First-principles data

PBEsol gives a neutral Co vacancy defect (Vac_Co) (next to 2 Fe and 6 Mn) in orthorhombic Mn5FeCo6 in Cmmm (36-atom cell, from the pure elements) an E_form of 2.00 eV.